Calculated properties

Crystal	Symmetry	Case	Method	Remark	Work function [eV]
SrMg2Rh (001)	Cmcm	thickness t = 4.0 Å	DFT (PBEsol)	doubtful	3.36
ScGa (100)	Cmcm	thickness t = 11.9 Å	DFT-LDA	-	3.70
RuRh2Co (11-20)	R-3m	thickness t = 7.9 Å	r2SCAN meta-GGA	doubtful	4.29
Mn5Ge	-	slab cut parallel to the (100) plane, about 7 Å thick, with iron in place of the outermost manganese	DFT (PBEsol)	doubtful	4.68